First-principles data

Task: estimate the HSE06+D3 result for Al2GeTe in I-42d.
Answer: calculated energy gap 1.56 eV

Task: estimate the r2SCAN result for Sc20O19 in I4/m.
Answer: volume 11.3 Å^3/atom

Q: What does r2SCAN give for Mn2Rh3Al in Cmmm?
A: The volume is 13.7 Å^3/atom.

Q: What does r2SCAN give for La(CN2)F in Cmcm?
A: The electronic dielectric constant is 4.04, the frequency of the softest optical mode at the Brillouin-zone center is 95 1/cm and the highest Γ-point phonon frequency including LO–TO splitting is 2214 1/cm.

In experiments on TiB (Pnma), the density is 4.57 g/cm³ and the cohesive energy is 279 kcal/mol, or 6.05 eV per atom (298 K).
Q: What does r2SCAN give for rock-salt TiB in Fm-3m?
A: The density ρ is 4.19 g/cm³, the atomisation energy per atom is 5.79 eV/atom and the density of states at the Fermi level is 0.566 per eV per atom.

Task: estimate the RPBE result for Ti6Ge5(0 1 0) surface in Ibam.
Answer: H adsorption energy (RPBE) -0.64 eV

Task: estimate the HSE06 result for Y7Mn8SbTe8O48 in P-1.
Answer: density ρ 5.53 g/cm³ and energy relative to competing phases 23 meV/atom

Q: What does r2SCAN give for interstitial Br in Nb2Be3Si in Fmmm?
A: The binding energy of an extra bromine atom to the host lattice is -5.63 eV, the relaxation volume Ω_rel of an interstitial bromine atom is 24.0 Å³ and the M_tot(host cell + one Br atom) − M_tot(host cell) is 0.00 Bohr magnetons.

Task: estimate the r2SCAN result for La15LuSi24O72 in P1.
Answer: density ρ 4.21 g/cm³, energy relative to competing phases 44 meV/atom and atomisation energy per atom 6.74 eV/atom

Q: What does r²SCAN+rVV10 give for rock-salt NdSe(1 0 0) surface?
A: The specific surface energy is 0.67 J m-2.

Q: What does the study of adsorption in HSE06 (starting from r²SCAN's structures) give for Pr2Al2Ge(0 1 0) surface in Cmcm?
A: The ΔE_O* (HSE06) is -1.007 eV.

Q: What does DD-r²SCANH with spin-orbit coupling give for NbO2 in P21/c?
A: The difference between the lowest direct and fundamental band gaps (E_dir − Eg) in DD-r2SCANH is 0.41 eV.